Q: What does r²SCAN give for Mg4AuIn2 in I4/mmm?
A: The states at the Fermi level is 0.32 per eV per atom.

Task: estimate the r²SCAN+U result for Yb2Fe2O7 in Fd-3m.
Answer: sizes of spin moments (with spin-orbit coupling, Yb) 0.82 μB, sizes of spin moments (with spin-orbit coupling, Fe) 3.59 μB and net spin moment (with spin-orbit coupling) 6.15 μB per formula unit

Q: What does r²SCAN+rVV10 give for La4P3Te in P6_3/mmc?
A: The states at the Fermi level is 0.24 per eV per atom.

Q: What does r²SCAN give for Y6MgIn3 in P2_1/m?
A: The nearest neighbours (Y–In) is 3.09 Å, the nearest neighbours (Y–Mg) is 3.17 Å and the nearest neighbours (Y–Y) is 3.30 Å.

Q: What does r²SCAN give for Zr6ZnSn2 in P-62m?
A: The unscreened plasma energy of free electrons is 2.88 eV, the least unscreened plasma energy over polarisations is 1.94 eV, the lowest plasmon is 15.93 eV, the plasmonic quality −ε1/ε2 at 633 nm is 0.09, the sunlight absorbed by an opaque piece is 47 % and the daylight through a 10 nm film is 28 %.

Q: What does r²SCAN give for HoNiP in P63/mmc?
A: The wavelength (dip in reflectance) is 400 nm and the reflectance (dip in reflectance) is 27 %.

Task: estimate the r²SCAN result for YMgAg4 in C2/m.
Answer: unscreened plasma energy of free electrons 5.38 eV, least unscreened plasma energy over polarisations 5.26 eV, lowest plasmon 9.53 eV, plasmonic quality −ε1/ε2 at 633 nm 0.63, sunlight absorbed by an opaque piece 36 % and daylight through a 10 nm film 36 %

Task: estimate the r²SCAN result for CaLaPdPt in F-43m.
Answer: states at the Fermi level 0.53 per eV per atom

Q: What does r²SCAN+rVV10 give for C18H32CdN6O6S2 in P-1?
A: The energy above hull is 156 meV/atom, the cohesive energy is 4.43 eV/atom and the density is 1.82 g/cm³.

Task: estimate the r²SCAN result for Sc2Ir3Ga in P-3m1.
Answer: states at the Fermi level per eV per atom of its element (Sc 3d) 0.040, states at the Fermi level per eV per atom of its element (Ir 5d) 0.042, states at the Fermi level per eV per atom of its element (Ga 4s) 0.001 and states at the Fermi level per eV per atom of its element (Ga 4p) 0.012

Q: What does r²SCAN give for Zr2Cu2Zn in P4/mbm?
A: The unscreened plasma energy of free electrons is 2.99 eV, the least unscreened plasma energy over polarisations is 2.14 eV, the lowest plasmon is 7.64 eV, the sunlight absorbed by an opaque piece is 43 %, the daylight through a 10 nm film is 22 % and the width of hyperbolic range is 0.00 eV.

Q: What does r²SCAN+rVV10 shifted to the HSE06 gap give for C28H20Cl6FeN4 in P-1?
A: The refractive index at long wavelengths is 1.86, the electronic permittivity is 3.46, the refractive index at 589 nm is 1.93, the birefringence at long wavelengths is 0.403, the birefringence at 589 nm is 0.490 and the Abbe number is 14.

Q: What does r²SCAN give for InGa2Ge in R-3m?
A: The states at the Fermi level is 0.43 per eV per atom.

Task: estimate the r²SCAN result for Sr7Ge6 in Pnma.
Answer: formation energy -0.70 eV/atom

Q: What does r²SCAN give for Mg7Cu in P-6m2?
A: The bulk modulus is 46 GPa.

Task: estimate the r²SCAN+U+rVV10 result for MgNi3F8 in R-3m.
Answer: calculated band gap 4.99 eV

Q: What does r²SCAN give for AuZnAl4 in P4/mmm?
A: The states at the Fermi level per eV per atom of its element (Au 5d) is 0.029, the states at the Fermi level per eV per atom of its element (Zn 3d) is 0.010 and the states at the Fermi level per eV per atom of its element (Al 3p) is 0.23.

Q: What does r²SCAN+rVV10 give for C20H16F8I4O4 in P-1?
A: The nearest neighbours (C–H) is 1.09 Å, the nearest neighbours (C–F) is 1.33 Å, the nearest neighbours (C–C) is 1.39 Å, the nearest neighbours (C–O) is 1.42 Å and the nearest neighbours (C–I) is 2.08 Å.

Q: What does r²SCAN give for Na2CoCuH6 in P-3m1?
A: The field gradient Vzz (Na) is 1.20 ×10²¹ V/m², the field gradient's asymmetry (Na) is 0.00, the quadrupole coupling size (Na) is 3.01 MHz, the highest NQR line (Na) is 1.51 MHz, the field gradient Vzz (Co) is 1.97 ×10²¹ V/m² and the field gradient's asymmetry (Co) is 0.00.

Task: estimate the r²SCAN result for CaAcZn2 in Fm-3m.
Answer: reflectance (450 nm) 73 %, reflectance (550 nm) 62 %, reflectance (633 nm) 58 % and reflectance (650 nm) 57 %

Q: What does r²SCAN give for ScTiCu4Zn2 in P4/mmm?
A: The shear modulus is 49.1 GPa, the Young's modulus is 130 GPa, the Poisson ratio is 0.33, the density is 7.23 g/cm³, the hydrostatic bulk modulus is 127 GPa and the universal anisotropy index is 2.1.

Q: What does r²SCAN+rVV10 give for Rb5Au3O2 in Pbam?
A: The mean Bader basin volume (Rb) is 26.8 Å³, the mean Bader basin volume (Au) is 40.8 Å³ and the mean Bader basin volume (O) is 16.4 Å³.

Q: What does r²SCAN+rVV10 give for TeSe4 in Cc (remark: elastically unstable)?
A: The elastic constant (C11) is 17.3 GPa, the elastic constant (C12) is 8.5 GPa, the elastic constant (C13) is 18.1 GPa, the elastic constant (C22) is 12.1 GPa, the elastic constant (C23) is 13.1 GPa and the elastic constant (C33) is 33.8 GPa.

Task: estimate the r²SCAN result for Y2Pd3GaAl4 in P-4m2.
Answer: electrons per atom (filled shells, Ga 4p) 2.4, band centre from the Fermi level (filled shells, Ga 4p) -3.37 eV, electrons per atom (filled shells, Al 3p) 2.2 and band centre from the Fermi level (filled shells, Al 3p) -2.96 eV